Calculations on K2Pb2Te3 (#15) with G₀W₀@r2SCAN yield a calculated electronic energy gap Eg in the G0W0 approximation of 1.44 eV.

With G₀W₀@r2SCAN, we obtain for Bi2O(SeO3)(SeO4) (#15) a calculated electronic energy gap Eg in the G0W0 approximation of 4.56 eV.

Calculations on Ta2Mo2O11 (R-3m) with G₀W₀@r2SCAN yield a calculated electronic energy gap Eg in the G0W0 approximation of 4.56 eV.

With G₀W₀@r2SCAN, we obtain for lanthanum oxytelluride (La2O2Te) (#139) a calculated electronic energy gap Eg in the G0W0 approximation of 3.28 eV.

With G₀W₀@r2SCAN, we obtain for RbScTe2O8 (#13) a calculated electronic energy gap Eg in the G0W0 approximation of 4.03 eV.

With G₀W₀@r2SCAN, we obtain for BaSb2(PO4)4 (R-3) a calculated electronic energy gap Eg in the G0W0 approximation of 5.01 eV.

With G₀W₀@r2SCAN, we obtain for ScSbO4 (#13) a calculated electronic energy gap Eg in the G0W0 approximation of 4.58 eV.

With G₀W₀@r2SCAN, we obtain for silicon carbide (SiC) (#223) a calculated electronic energy gap Eg in the G0W0 approximation of 3.10 eV. When SiC (4H, P63mc) is measured, the band gap is 3.3 eV (indirect).

Calculations on Ga6SbIO14F2 (#12) with G₀W₀@r2SCAN yield a calculated electronic energy gap Eg in the G0W0 approximation of 2.68 eV.

With G₀W₀@r2SCAN, we obtain for CaAlGeN3 (#4) a calculated electronic energy gap Eg in the G0W0 approximation of 5.03 eV.

With G₀W₀@r2SCAN, we obtain for Na4(BH4)3Br (#111) a calculated electronic energy gap Eg in the G0W0 approximation of 9.26 eV.

With G₀W₀@r2SCAN, we obtain for ordered Na0.5Li0.5GaTe2 (#82) (against: water) a calculated electronic energy gap Eg in the G0W0 approximation of 2.91 eV.